- Na$_{2}$Th$_{8}$C$_{5}$N$_{18}$ [R$\bar{3}$m, #166]: G0W0 from r2SCAN computed band gap by G0W0 3.04 eV
- Ga$_{2}$Ag$_{2}$SeS$_{3}$ [C2, #5]: G0W0 from r2SCAN computed band gap by G0W0 2.14 eV
- WMg$_{3}$N$_{4}$ [I$\bar{4}$2m, #121]: G0W0 from r2SCAN computed band gap by G0W0 4.66 eV
- LiTlBa2Mg4W2O8(PO4)4 [C2]: G0W0 from r2SCAN computed band gap by G0W0 4.82 eV
- La$_{2}$BaO$_{4}$ [Fd$\bar{3}$m, #227]: G0W0 from r2SCAN computed band gap by G0W0 5.21 eV
- BiMgSbO6 [P42nm]: G0W0 from r2SCAN computed band gap by G0W0 2.17 eV
- Sn$_{3}$PbO$_{8}$ [P$\bar{3}$m1, #164]: G0W0 from r2SCAN computed band gap by G0W0 3.15 eV
- HgOS [Ama2, #40]: G0W0 from r2SCAN computed band gap by G0W0 3.36 eV
- U$_{2}$V$_{2}$O$_{17}$Se$_{2}$ [P$\bar{1}$, #2]: G0W0 from r2SCAN computed band gap by G0W0 4.14 eV
- PbCr$_{2}$Sn$_{3}$O$_{24}$P$_{4}$ [P1, #1]: G0W0 from r2SCAN computed band gap by G0W0 4.78 eV
- CsLiTe [P4/nmm]: G0W0 from r2SCAN computed band gap by G0W0 3.91 eV
- Pt$_{4}$Br$_{7}$F$_{9}$ [P1, #1]: G0W0 from r2SCAN computed band gap by G0W0 2.97 eV
- InBrF2 [I41/amd]: G0W0 from r2SCAN computed band gap by G0W0 5.91 eV
- Al$_{4}$Tl$_{8}$Si$_{2}$Te$_{3}$Se$_{11}$ [P1, #1]: G0W0 from r2SCAN computed band gap by G0W0 2.44 eV
- PbSnTe2 [R-3m]: G0W0 from r2SCAN computed band gap by G0W0 0.68 eV
- Li$_{2}$Cs$_{3}$SiSe$_{2}$ [P$\bar{4}$2m, #111]: G0W0 from r2SCAN computed band gap by G0W0 2.63 eV